Computed values

tetragonal ZrPd₂In (P4/mmm), (110) face, 7.2-Å-thick slab
functional: vdW-DF3-opt2
work function: 4.42 eV

monoclinic CaAg₃Ga₃ (P2₁/m), (001) face, 8.9-Å-thick slab
functional: HSE06
remark: doubtful
work function: 4.02 eV

tetragonal Hf₅N₄ (I4/m), (100) face, 14.2-Å-thick slab
functional: HSE06
work function: 2.73 eV

tetragonal Ag₂Cu₃ (P4/nmm), (001) face, 16.4-Å-thick slab
functional: PBEsol
work function: 4.41 eV